PET-OMat-S (machine-learned potential) run on Ir2 Ru1 W1 (I-4m2, No. 119) finished: stiffness matrix element C44 = 262.5 GPa, Poisson's ratio ν_H in the Hill approximation = 0.234, longitudinal sound velocity v_l (polycrystalline) = 5.582 km s⁻¹, speed of sound (shear waves, polycrystal) = 3.290 km s⁻¹, Debye temperature derived from elastic moduli = 443.4 K